Calculated properties

Q: What does transition-state theory with Eckart tunneling on PBE0-D3(BJ)//ωB97X-D3(BJ) give for the gas-phase abstraction Co(tmeda)Cl2 + H → Co(CH3N(CH2)CH2CH2N(CH3)CH3)Cl2 + H2 (tmeda: tetramethylethylenediamine) (remark: not checked against measurements; spin-contaminated)?
A: The log10 of the high-pressure-limit rate constant (cm³ molecule⁻¹ s⁻¹) at 100 °C is -17.8, the log10 of the high-pressure-limit rate constant (cm³ molecule⁻¹ s⁻¹) at 200 °C is -16.7, the log10 of the high-pressure-limit rate constant (cm³ molecule⁻¹ s⁻¹) at 300 °C is -15.9 and the log10 of the high-pressure-limit rate constant (cm³ molecule⁻¹ s⁻¹) at 400 °C is -15.3.

Q: What does transition-state theory with Eckart tunneling on ωB97M-V//ωB97X-D3(BJ) give for the gas-phase reaction Si(CH3)3(N(CH3)2) + Si(OOH)(OSiH3)3 → Si(CH3)3(OOSi(OSiH3)3) + HN(CH3)2 (second reactant: a molecular model of a hydroperoxide; surface modeled: silica) (remark: not checked against measurements; part of the path wasn't followed, so the barrier may be higher; overstated, as the saddle lies below the reactants)?
A: The log10 of the high-pressure-limit rate constant (cm³ molecule⁻¹ s⁻¹) at 100 °C is -17.8, the log10 of the high-pressure-limit rate constant (cm³ molecule⁻¹ s⁻¹) at 200 °C is -17.9, the log10 of the high-pressure-limit rate constant (cm³ molecule⁻¹ s⁻¹) at 300 °C is -18.0 and the log10 of the high-pressure-limit rate constant (cm³ molecule⁻¹ s⁻¹) at 400 °C is -18.0.

Task: estimate the transition-state theory with Eckart tunneling on PBE0-D3(BJ)//ωB97X-D3(BJ) result for the gas-phase silylation reaction ZrF4 + SiH4 → Zr(SiH3)F3 + HF (remark: not checked against measurements).
Answer: log10 of the high-pressure-limit rate constant (cm³ molecule⁻¹ s⁻¹) at 100 °C -38.4, log10 of the high-pressure-limit rate constant (cm³ molecule⁻¹ s⁻¹) at 200 °C -32.8, log10 of the high-pressure-limit rate constant (cm³ molecule⁻¹ s⁻¹) at 300 °C -29.1 and log10 of the high-pressure-limit rate constant (cm³ molecule⁻¹ s⁻¹) at 400 °C -26.4

Q: What does transition-state theory with Eckart tunneling on PBE0-D3(BJ)//ωB97X-D3(BJ) give for the gas-phase reaction HfCpCl3 + Si(OCH3)(OSiH3)3 → Hf(OSi(OSiH3)3)Cl3 + cyclo[CH(CH3)CHCHCHCH] (second reactant: a molecular model of a methoxy group; surface modeled: silica) (remark: not checked against measurements; another of the model's groups binds in the highest saddle, which may lie too low)?
A: The log10 of the high-pressure-limit rate constant (cm³ molecule⁻¹ s⁻¹) at 100 °C is -52.0, the log10 of the high-pressure-limit rate constant (cm³ molecule⁻¹ s⁻¹) at 200 °C is -44.8, the log10 of the high-pressure-limit rate constant (cm³ molecule⁻¹ s⁻¹) at 300 °C is -40.0 and the log10 of the high-pressure-limit rate constant (cm³ molecule⁻¹ s⁻¹) at 400 °C is -36.6.

Q: What does transition-state theory with Eckart tunneling on CCSD(T)//ωB97X-D3(BJ) give for the gas-phase reaction NH3 + cyclo[OSiH2OSiH2OSiH2OSiH2] → NH2SiH2OSiH2OSiH2OSiH2OH (second reactant: a molecular model of a siloxane ring of four Si; surface modeled: silica) (remark: not checked against measurements)?
A: The log10 of the high-pressure-limit rate constant (cm³ molecule⁻¹ s⁻¹) at 100 °C is -32.5, the log10 of the high-pressure-limit rate constant (cm³ molecule⁻¹ s⁻¹) at 200 °C is -28.5, the log10 of the high-pressure-limit rate constant (cm³ molecule⁻¹ s⁻¹) at 300 °C is -25.8 and the log10 of the high-pressure-limit rate constant (cm³ molecule⁻¹ s⁻¹) at 400 °C is -23.9.

Q: What does transition-state theory with Eckart tunneling on PW6B95-D3(BJ)//ωB97X-D3(BJ) give for the gas-phase reaction Si(OCH3)3(CH2CH2CH3) + Si(OH)(NH2)3 → Si(NH2)3(OSi(OCH3)2(CH2CH2CH3)) + CH3OH (second reactant: a molecular model of a silanol on nitride; surface modeled: silicon nitride) (remark: not checked against measurements)?
A: The log10 of the high-pressure-limit rate constant (cm³ molecule⁻¹ s⁻¹) at 100 °C is -28.0, the log10 of the high-pressure-limit rate constant (cm³ molecule⁻¹ s⁻¹) at 200 °C is -25.8, the log10 of the high-pressure-limit rate constant (cm³ molecule⁻¹ s⁻¹) at 300 °C is -24.4 and the log10 of the high-pressure-limit rate constant (cm³ molecule⁻¹ s⁻¹) at 400 °C is -23.3.

Task: estimate the transition-state theory with Eckart tunneling on r2SCAN-D4//ωB97X-D3(BJ) result for the gas-phase reaction HfCl4 + Si(OCH3)(OSiH3)3 → Hf(OSi(OSiH3)3)Cl3 + CH3Cl (second reactant: a molecular model of a methoxy group; surface modeled: silica) (remark: not checked against measurements; another of the model's groups binds in the highest saddle, which may lie too low).
Answer: log10 of the high-pressure-limit rate constant (cm³ molecule⁻¹ s⁻¹) at 100 °C -36.1, log10 of the high-pressure-limit rate constant (cm³ molecule⁻¹ s⁻¹) at 200 °C -32.0, log10 of the high-pressure-limit rate constant (cm³ molecule⁻¹ s⁻¹) at 300 °C -29.2 and log10 of the high-pressure-limit rate constant (cm³ molecule⁻¹ s⁻¹) at 400 °C -27.2

Task: estimate the transition-state theory with Eckart tunneling on PW6B95-D3(BJ)//ωB97X-D3(BJ) result for the gas-phase oxidative addition Rh(C2H4)Cp + H2 → RhH2(C2H4)Cp (remark: the same calculation in ωB97M-V missed its lab check on rates; in ωB97M-V at 300 °C it's limited by collisions, so only an upper bound; overstated, as the saddle lies below the reactants; may be far slower at low pressure).
Answer: log10 of the high-pressure-limit rate constant (cm³ molecule⁻¹ s⁻¹) at 100 °C -8.8, log10 of the high-pressure-limit rate constant (cm³ molecule⁻¹ s⁻¹) at 200 °C -8.8, log10 of the high-pressure-limit rate constant (cm³ molecule⁻¹ s⁻¹) at 300 °C -8.7 and log10 of the high-pressure-limit rate constant (cm³ molecule⁻¹ s⁻¹) at 400 °C -8.8

Q: What does transition-state theory with Eckart tunneling on r2SCAN-D4//ωB97X-D3(BJ) give for the gas-phase reaction Hf(MeCp)2(CH3)2 + Si(NH2)4 → Hf(NHSi(NH2)3)(MeCp)2(CH3) + CH4 (second reactant: a molecular model of an amino group; surface modeled: silicon nitride) (remark: not checked against measurements)?
A: The log10 of the high-pressure-limit rate constant (cm³ molecule⁻¹ s⁻¹) at 100 °C is -24.2, the log10 of the high-pressure-limit rate constant (cm³ molecule⁻¹ s⁻¹) at 200 °C is -22.8, the log10 of the high-pressure-limit rate constant (cm³ molecule⁻¹ s⁻¹) at 300 °C is -21.8 and the log10 of the high-pressure-limit rate constant (cm³ molecule⁻¹ s⁻¹) at 400 °C is -21.0.

Q: What does transition-state theory with Eckart tunneling on PBE0-D3(BJ)//ωB97X-D3(BJ) give for the gas-phase protolysis SiHCl3 + HCOOH → SiHCl2OCHO + HCl (remark: the same calculation in ωB97M-V missed its lab check on rates)?
A: The log10 of the high-pressure-limit rate constant (cm³ molecule⁻¹ s⁻¹) at 100 °C is -23.7, the log10 of the high-pressure-limit rate constant (cm³ molecule⁻¹ s⁻¹) at 200 °C is -21.9, the log10 of the high-pressure-limit rate constant (cm³ molecule⁻¹ s⁻¹) at 300 °C is -20.6 and the log10 of the high-pressure-limit rate constant (cm³ molecule⁻¹ s⁻¹) at 400 °C is -19.7.

Q: What does transition-state theory with Eckart tunneling on r2SCAN-D4//ωB97X-D3(BJ) give for the gas-phase ligand-exchange reaction Ga(CH3)3 + Si2H6 → GaH(CH3)2 + CH3SiH2SiH3 (remark: not checked against measurements)?
A: The log10 of the high-pressure-limit rate constant (cm³ molecule⁻¹ s⁻¹) at 100 °C is -28.9, the log10 of the high-pressure-limit rate constant (cm³ molecule⁻¹ s⁻¹) at 200 °C is -25.9, the log10 of the high-pressure-limit rate constant (cm³ molecule⁻¹ s⁻¹) at 300 °C is -23.9 and the log10 of the high-pressure-limit rate constant (cm³ molecule⁻¹ s⁻¹) at 400 °C is -22.4.

Task: estimate the transition-state theory with Eckart tunneling on PBE0-D3(BJ)//ωB97X-D3(BJ) result for gas-phase Si2H6 activation by Co(CH2CHCH2)(CO)2 through oxidative addition to yield Co(CH2CHCH2)(SiH3)2(CO)2 (remark: the same calculation in ωB97M-V missed its lab check on rates; may be far slower at low pressure).
Answer: log10 of the high-pressure-limit rate constant (cm³ molecule⁻¹ s⁻¹) at 100 °C -19.1, log10 of the high-pressure-limit rate constant (cm³ molecule⁻¹ s⁻¹) at 200 °C -18.1, log10 of the high-pressure-limit rate constant (cm³ molecule⁻¹ s⁻¹) at 300 °C -17.5 and log10 of the high-pressure-limit rate constant (cm³ molecule⁻¹ s⁻¹) at 400 °C -17.1

Task: estimate the transition-state theory with Eckart tunneling on r2SCAN-D4//ωB97X-D3(BJ) result for the gas-phase reaction MoO2Br2 + C6H5OH → MoO(OC6H5)(OH)Br2 (second reactant: a molecular model of a phenolic hydroxyl; surface modeled: an oxidised carbon mask, or a resist) (remark: not checked against measurements).
Answer: log10 of the high-pressure-limit rate constant (cm³ molecule⁻¹ s⁻¹) at 100 °C -22.9, log10 of the high-pressure-limit rate constant (cm³ molecule⁻¹ s⁻¹) at 200 °C -21.5, log10 of the high-pressure-limit rate constant (cm³ molecule⁻¹ s⁻¹) at 300 °C -20.5 and log10 of the high-pressure-limit rate constant (cm³ molecule⁻¹ s⁻¹) at 400 °C -19.8

Q: What does transition-state theory with Eckart tunneling on r2SCAN-D4//ωB97X-D3(BJ) give for the gas-phase reaction Al(CH3CH(CH3)O)(CH3)2 + SiH(OSiH3)3 → Al(Si(OSiH3)3)(CH3CH(CH3)O)(CH3) + CH4 (second reactant: a molecular model of a hydride; surface modeled: silica) (remark: not checked against measurements; another of the model's groups binds in the highest saddle, which may lie too low)?
A: The log10 of the high-pressure-limit rate constant (cm³ molecule⁻¹ s⁻¹) at 100 °C is -33.9, the log10 of the high-pressure-limit rate constant (cm³ molecule⁻¹ s⁻¹) at 200 °C is -30.3, the log10 of the high-pressure-limit rate constant (cm³ molecule⁻¹ s⁻¹) at 300 °C is -27.9 and the log10 of the high-pressure-limit rate constant (cm³ molecule⁻¹ s⁻¹) at 400 °C is -26.2.

Task: estimate the transition-state theory with Eckart tunneling on r2SCAN-D4//ωB97X-D3(BJ) result for the gas-phase reaction HfCp2Cl2 + C6H5OH → Hf(OC6H5)Cp2Cl + HCl (second reactant: a molecular model of a phenolic hydroxyl; surface modeled: an oxidised carbon mask, or a resist) (remark: not checked against measurements).
Answer: log10 of the high-pressure-limit rate constant (cm³ molecule⁻¹ s⁻¹) at 100 °C -19.6, log10 of the high-pressure-limit rate constant (cm³ molecule⁻¹ s⁻¹) at 200 °C -19.0, log10 of the high-pressure-limit rate constant (cm³ molecule⁻¹ s⁻¹) at 300 °C -18.6 and log10 of the high-pressure-limit rate constant (cm³ molecule⁻¹ s⁻¹) at 400 °C -18.3

Q: What does transition-state theory with Eckart tunneling on PW6B95-D3(BJ)//ωB97X-D3(BJ) give for the gas-phase reaction WF6 + SiH(OSiH3)3 → W(Si(OSiH3)3)F5 + HF (second reactant: a molecular model of a hydride; surface modeled: silica) (remark: not checked against measurements)?
A: The log10 of the high-pressure-limit rate constant (cm³ molecule⁻¹ s⁻¹) at 100 °C is -43.0, the log10 of the high-pressure-limit rate constant (cm³ molecule⁻¹ s⁻¹) at 200 °C is -37.1, the log10 of the high-pressure-limit rate constant (cm³ molecule⁻¹ s⁻¹) at 300 °C is -33.1 and the log10 of the high-pressure-limit rate constant (cm³ molecule⁻¹ s⁻¹) at 400 °C is -30.4.

Task: estimate the transition-state theory with Eckart tunneling on PBE0-D3(BJ)//ωB97X-D3(BJ) result for the gas-phase ligand-exchange reaction SiHCl3 + SiH3N(CH3)2 → SiHCl2N(CH3)2 + SiH3Cl (remark: not checked against measurements; part of the path wasn't followed, so the barrier may be higher).
Answer: log10 of the high-pressure-limit rate constant (cm³ molecule⁻¹ s⁻¹) at 100 °C -22.6, log10 of the high-pressure-limit rate constant (cm³ molecule⁻¹ s⁻¹) at 200 °C -21.2, log10 of the high-pressure-limit rate constant (cm³ molecule⁻¹ s⁻¹) at 300 °C -20.3 and log10 of the high-pressure-limit rate constant (cm³ molecule⁻¹ s⁻¹) at 400 °C -19.6

Task: estimate the transition-state theory with Eckart tunneling on ωB97M-V//ωB97X-D3(BJ) result for the gas-phase protolysis ScCp3 + HCOOH → Sc(HCOO)Cp2 + CpH (remark: this method missed its lab check on rates; overstated, as the saddle lies below the reactants).
Answer: log10 of the high-pressure-limit rate constant (cm³ molecule⁻¹ s⁻¹) at 100 °C -9.5, log10 of the high-pressure-limit rate constant (cm³ molecule⁻¹ s⁻¹) at 200 °C -9.6, log10 of the high-pressure-limit rate constant (cm³ molecule⁻¹ s⁻¹) at 300 °C -10.1 and log10 of the high-pressure-limit rate constant (cm³ molecule⁻¹ s⁻¹) at 400 °C -10.6

Task: estimate the transition-state theory with Eckart tunneling on ωB97M-V//ωB97X-D3(BJ) result for the gas-phase abstraction Nb((CH3)3CN)(N(CH3)2)3 + H → Nb(CH3C(CH2)(CH3)N)(N(CH3)2)3 + H2 (remark: not checked against measurements).
Answer: log10 of the high-pressure-limit rate constant (cm³ molecule⁻¹ s⁻¹) at 100 °C -16.0, log10 of the high-pressure-limit rate constant (cm³ molecule⁻¹ s⁻¹) at 200 °C -14.9, log10 of the high-pressure-limit rate constant (cm³ molecule⁻¹ s⁻¹) at 300 °C -14.0 and log10 of the high-pressure-limit rate constant (cm³ molecule⁻¹ s⁻¹) at 400 °C -13.4

Q: What does transition-state theory with Eckart tunneling on PW6B95-D3(BJ)//ωB97X-D3(BJ) give for the abstraction WO2Cl2(g) + H(g) → WO2Cl(g) + HCl(g) (remark: not checked against measurements; strong spin-orbit coupling is left out)?
A: The log10 of the high-pressure-limit rate constant (cm³ molecule⁻¹ s⁻¹) at 100 °C is -12.8, the log10 of the high-pressure-limit rate constant (cm³ molecule⁻¹ s⁻¹) at 200 °C is -12.3, the log10 of the high-pressure-limit rate constant (cm³ molecule⁻¹ s⁻¹) at 300 °C is -12.0 and the log10 of the high-pressure-limit rate constant (cm³ molecule⁻¹ s⁻¹) at 400 °C is -11.7.

Q: What does transition-state theory with Eckart tunneling on CCSD(T)//ωB97X-D3(BJ) give for the protonolysis reaction Rh(CH2CHCH2)(CO)2(g) + HI(g) → RhI(CO)2(g) + CH3CHCH2(g) (remark: the same calculation in ωB97M-V missed its lab check on rates; its basis overbinds saddles with such heavy atoms, so the barrier is probably too low)?
A: The log10 of the high-pressure-limit rate constant (cm³ molecule⁻¹ s⁻¹) at 100 °C is -15.8, the log10 of the high-pressure-limit rate constant (cm³ molecule⁻¹ s⁻¹) at 200 °C is -15.4, the log10 of the high-pressure-limit rate constant (cm³ molecule⁻¹ s⁻¹) at 300 °C is -15.1 and the log10 of the high-pressure-limit rate constant (cm³ molecule⁻¹ s⁻¹) at 400 °C is -14.9.

Q: What does transition-state theory with Eckart tunneling on CCSD(T)//ωB97X-D3(BJ) give for the gas-phase reaction between BCl3 and SiCl3 yielding BCl2 and SiCl4 by abstraction (remark: this method's rates of abstraction were about tenfold off measurements)?
A: The log10 of the high-pressure-limit rate constant (cm³ molecule⁻¹ s⁻¹) at 100 °C is -24.0, the log10 of the high-pressure-limit rate constant (cm³ molecule⁻¹ s⁻¹) at 200 °C is -22.1, the log10 of the high-pressure-limit rate constant (cm³ molecule⁻¹ s⁻¹) at 300 °C is -20.7 and the log10 of the high-pressure-limit rate constant (cm³ molecule⁻¹ s⁻¹) at 400 °C is -19.8.

Task: estimate the transition-state theory with Eckart tunneling on r2SCAN-D4//ωB97X-D3(BJ) result for the gas-phase protolysis TaI5 + HCl → TaClI4 + HI (remark: the same calculation in ωB97M-V missed its lab check on rates).
Answer: log10 of the high-pressure-limit rate constant (cm³ molecule⁻¹ s⁻¹) at 100 °C -14.4, log10 of the high-pressure-limit rate constant (cm³ molecule⁻¹ s⁻¹) at 200 °C -14.2, log10 of the high-pressure-limit rate constant (cm³ molecule⁻¹ s⁻¹) at 300 °C -13.9 and log10 of the high-pressure-limit rate constant (cm³ molecule⁻¹ s⁻¹) at 400 °C -13.8

Q: What does transition-state theory with Eckart tunneling on PBE0-D3(BJ)//ωB97X-D3(BJ) give for the gas-phase oxidative addition Pt(CH3)2(cod) + CH3OH → PtH(CH3O)(CH3)2(cod) (cod: 1,5-cyclooctadiene) (remark: the same calculation in ωB97M-V missed its lab check on rates; part of the path wasn't followed, so the barrier may be higher; may be far slower at low pressure)?
A: The log10 of the high-pressure-limit rate constant (cm³ molecule⁻¹ s⁻¹) at 100 °C is -40.5, the log10 of the high-pressure-limit rate constant (cm³ molecule⁻¹ s⁻¹) at 200 °C is -34.9, the log10 of the high-pressure-limit rate constant (cm³ molecule⁻¹ s⁻¹) at 300 °C is -31.2 and the log10 of the high-pressure-limit rate constant (cm³ molecule⁻¹ s⁻¹) at 400 °C is -28.6.